r²SCAN+D3(BJ)-ATM predicts that cubic Al4Y3LaO12 (Im-3m, No. 229) has an E_f of -3.59 eV/atom.
r2SCAN gives α-Ti2O3 (remark: doubtful: it includes the strain energy of another functional's geometry) an E_f of -3.17 eV/atom. In experiments on it, the formation enthalpy is -1520.9 kJ/mol (β, 298 K).
PBE predicts that tetragonal AlScN2 (P4/mmm, No. 123) (remark: doubtful: it includes the strain energy of another functional's geometry) has an E_f of -1.35 eV/atom.
PBEsol predicts that trigonal NbTaC (P3m1, No. 156) has an E_f of -0.61 eV/atom.
LDA gives an atomically thin sheet of 4H-GaSe (layer number N = 1) (remark: doubtful: it includes the strain energy of another functional's geometry) an E_f of -0.51 eV/atom.
SevenNet-0 (machine-learned potential) gives an atomically thin sheet of tetragonal CuSnO2 (P4mm, No. 99) (layer number N = 1) (remark: doubtful: it includes the strain energy of another functional's geometry) an E_f of -0.89 eV/atom.
PET-OMat-S (machine-learned potential) predicts that β-PdBi2 has an E_f of -0.18 eV/atom.
PBE predicts that Ag3CuSn2 (Immm) (remark: doubtful: it includes the strain energy of another functional's geometry) has an E_f of 0.11 eV/atom.
r2SCAN predicts that 2H-WTe2 (remark: doubtful: it includes the strain energy of another functional's geometry) has an E_f of -0.10 eV/atom. When WTe2 (Pmn21) is measured, the formation enthalpy is -38 kJ/mol, or -0.131 eV/atom (single crystal, 298.15 K, fluorine combustion calorimetry).
r²SCAN+D3(BJ)-ATM predicts that orthorhombic Na2SeO4 (Fddd, No. 70) (remark: doubtful: it includes the strain energy of another functional's geometry) has an E_f of -1.52 eV/atom. When it is measured, the formation enthalpy is -1076.5 kJ/mol (298.15 K).
r2SCAN predicts that an atomically thin sheet of Sb4Se5S (remark: doubtful: it includes the strain energy of another functional's geometry) has an E_f of -0.25 eV/atom.
PBE gives monoclinic Pb2SSe (Cm, No. 8) an E_f of -0.50 eV/atom.
SevenNet-0 (machine-learned potential) predicts that tetragonal VLuSe4 (I41/amd, No. 141) has an E_f of -0.89 eV/atom.
PET-OMat-S+D3(BJ) (machine-learned potential) gives a sheet of In4S3Te3 (Cm) (1 layer) an E_f of -0.36 eV/atom.
PBE gives Ta3WN4 (P-6m2) an E_f of -0.87 eV/atom.
PET-OMAD-S (machine-learned potential) predicts that hexagonal HfN (P63/mmc, No. 194) has an E_f of -1.91 eV/atom. In experiments on HfN (NaCl type, Fm-3m), the formation enthalpy is -369.4 kJ/mol.
PBE gives rhombohedral Ta3TiC3 (R3m, No. 160) (remark: doubtful: it includes the strain energy of another functional's geometry) an E_f of -0.69 eV/atom.
PBE+D2 predicts that rhombohedral Al8C4SO3 (R3m, No. 160) (remark: doubtful: it includes the strain energy of another functional's geometry) has an E_f of -0.94 eV/atom.
PBEsol predicts that monoclinic SiGe5 (P21, No. 4) has an E_f of 0.12 eV/atom.
LDA gives Ti3MoW2Se12 (P-62m) (remark: doubtful: it includes the strain energy of another functional's geometry) an E_f of -0.81 eV/atom.
PBEsol gives tetragonal Ta5Sb4 (I4/m, No. 87) an E_f of -0.21 eV/atom.
r2SCAN gives Sb8S6Te5Se (Pm) (remark: doubtful: it includes the strain energy of another functional's geometry) an E_f of -0.20 eV/atom.
r2SCAN predicts that rhombohedral InLu3Ga4O12 (R3, No. 146) (remark: doubtful: it includes the strain energy of another functional's geometry) has an E_f of -2.56 eV/atom.
PBE gives orthorhombic Al4N3As (Amm2, No. 38) an E_f of -0.75 eV/atom.
LDA predicts that tetragonal OsO2 (P42/mnm, No. 136) (remark: doubtful: it includes the strain energy of another functional's geometry) has an E_f of -1.29 eV/atom. In the lab, it shows a formation enthalpy of -295 kJ/mol (tetragonal, 298 K).
SevenNet-0 (machine-learned potential) gives Al3GaP3As (Cm) an E_f of -0.56 eV/atom.
PET-OMat-S (machine-learned potential) gives trigonal GaIn2Sb3 (P3m1, No. 156) an E_f of -0.10 eV/atom.
PET-OMat-S (machine-learned potential) predicts that trigonal Sn2Si3C4Ge (P3m1, No. 156) has an E_f of 0.46 eV/atom.
r²SCAN+D3(BJ) gives In2GaP2As (Cm) (remark: doubtful: it includes the strain energy of another functional's geometry) an E_f of -0.38 eV/atom.
WC gives AlIn3P4 (P-43m) (remark: doubtful: it includes the strain energy of another functional's geometry) an E_f of -0.28 eV/atom.
LDA predicts that Sc2In2AlGa3O12 (R3) (remark: doubtful: it includes the strain energy of another functional's geometry) has an E_f of -2.64 eV/atom.
r²SCAN+D4 predicts that tetragonal Cd3ZnSe4 (I-42m, No. 121) has an E_f of -0.59 eV/atom.